First-principles data

## Ga3P2As (I-4m2), V_As (q = 0), 30-atom cell, from the pure elements
MACE-MPA-0 (machine-learned potential) results
defect formation energy: 2.43 eV

## barium strontium hafnium oxide (BaSrHf6O12) (R3m)
LAK results
density of states within about 0.4 eV of the Fermi energy: 0.454 states/eV per atom

## intermetallic Hf4Ni4AlSn (P4/m)
r²SCAN results
computed band gap: 0.00 eV

## (0001)-oriented rhombohedral LaOF surface, 13.4 Å film
r2SCAN+rVV10 results
IP: 5.83 eV